Calculated properties

Ba2ZnO2Cl2 in C2/m by HSE06 => average distance from Cl to its 12 nearest neighbors 3.470 Å